Crystal  Symmetry  System  Method  Remark  Result
Cs₂O₃Sn₂  Pnma  -  r²SCAN+rVV10  -  magnetic moment 0.00 Bohr magnetons per atom
NiSn₃Zr₅  P6₃/mcm  (213̄0) surface plane, ISPIN = 1  PBEsol  -  surface energy per unit area 1.70 J m⁻²
LiMgPdSb  F4̄3m  -  r²SCAN+rVV10  -  formation energy from the elements -0.60 eV/atom
Na3Ir4Ge4  I-43m  (110) surface  PBEsol  -  WF 3.42 eV
Hg₂Ir₂O₇  Fd3̄m  -  r2SCAN  -  crystal density 11.21 g cm⁻³; energy above the lowest-energy combination of other phases -39 meV per atom; cohesive energy E_c 3.87 eV/atom; density of states at the Fermi level 0.44 per eV per atom
CuN₃₆W₁₇Zn₁₈  P3m1  -  r2SCAN  -  crystal density 11.39 g cm⁻³; energy above the lowest-energy combination of other phases 111 meV per atom; cohesive energy E_c 5.04 eV/atom
Br₂SeSr₂  P3̄m1  -  HSE06+D3  -  V/N 32.5 Å^3/atom
SrY  P-3m1  -  r2SCAN  -  site magnetic moment (max.) 0.35 Bohr magnetons; net magnetization 0.10 T; spin polarization ratio at the Fermi energy (absolute value) 51 %; energetic preference for ferromagnetism over the lowest-lying alternative ordering 7 meV per magnetic atom
AgAs₂Pr  Pnma  -  r²SCAN+rVV10  -  bulk modulus B 84 GPa
ErMn₂Si₂  I4/mmm  (001) surface plane  r2SCAN  -  r2SCAN-calculated oxygen adsorption energy ΔE_O -2.02 eV; r2SCAN-calculated nitrogen adsorption energy ΔE_N -1.84 eV; E_ads(N) − E_ads(O) (r2SCAN) 0.185 eV
C₄Hf₈N  R3̄m  interstitial Cu atom  r2SCAN  -  change in total magnetic moment of the cell on adding one Cu atom 0.00 Bohr magnetons
Al₃₁C₃₂RhV₆₄  P6̄m2  -  r2SCAN  -  crystal density 5.03 g cm⁻³; energy above the lowest-energy combination of other phases 10 meV per atom; cohesive energy E_c 5.74 eV/atom; density of states at the Fermi level 0.61 per eV per atom
palmierite-type Ba₃Nb₂O₈  -  -  DD-RSH-CAM with spin-orbit coupling  -  calculated E_gap 7.67 eV
S₃Sb₈Se₉  P1̄  Ni incorporated on the Sb sublattice  the study of a defect (r²SCAN+rVV10, against HSE06's band edges)  -  energy of formation of the defect with the Fermi energy at the gap centre, in the growth limit that favours it 0.94 eV
Ho₃O₆Sc  R3̄  -  HSE06 with spin-orbit coupling where it matters, at 300 K  without spin-orbit coupling  electron density-of-states effective mass (HSE06) 0.48 m_0
Ag₄₀BiS₃₂Sb₇  Cm  -  r²SCANh  -  V/N 21.3 Å^3/atom